DFT results

Q: What does r²SCAN give for Ag on Mo's site in Mo in Im-3m?
A: The Ω_rel (supercell size: 216 sites) is 1.2 Å3, the minimum interatomic distance between the defect atom and Mo is 2.79 angstrom and the QTAIM charge of the Ag defect atom is -0.61 e.

Q: What does r²SCAN give for an O atom (bonded to 2 Ga and 1 Zn; 2.46 Å from the defect) at an O vacancy holding one H (charge -1; as H on metal; the missing O was bonded to 2 In and 1 Ga; nearest metals In at 1.4 Å, In at 2.1 Å, Ga at 2.7 Å, Ga at 3.2 Å and Zn at 3.2 Å) in InGaZnO4 in a low-density amorphous state at 5.53 g/cm³ (remark: such values missed their lab check; a learned potential made the glass; it may ionize in a larger cell; metals trap two of the electrons, and in HSE06 such forms are almost never as stable as charge +1)?
A: The electric quadrupole coupling constant C_Q of the O-17 nucleus is -3.93 MHz and the asymmetry ηQ of the quadrupole coupling tensor is 0.79.